First-principles data

We ran rev-vdW-DF2 on the reaction CH3CH2OH* → CH3CHOH* + H* on Mo(110) with 1.1 toluene per nm² preadsorbed (supercell area of 1.75 nm²) and found that its d(C–H) at the transition state for the bond being cleaved is 1.49 Å, its imaginary frequency of the transition state (magnitude, rigid slab) is 1041 cm⁻¹, its net Bader charge of the adsorbate at the transition state is -0.42 e and its ZPVE correction to the forward barrier height is -0.18 eV.